First-principles data

CaFe2ZrO6 (space group C2/c) / r²SCAN / density 4.33 g/cm³ / cohesive energy 6.03 eV/atom
antifluorite lithia / PBE / theoretical band gap 4.98 eV; vs lab value: band gap = 8.0 eV (single crystal)
ZnCo4O5 (space group I-4) / r²SCAN / density 5.48 g/cm³ / energy above competing phases 85 meV/atom / cohesive energy 4.66 eV/atom
KCu2MoF6 (space group P312) / r²SCAN+U / volume 15.3 Å³/atom